{"compound": "tin monosulfide (SnS)", "space_group": "P63mc", "system": "at 1.5 GPa", "method": "DFT (r2SCAN)", "relative enthalpy (rocksalt structure taken as zero) [meV atom⁻¹]": 189.4}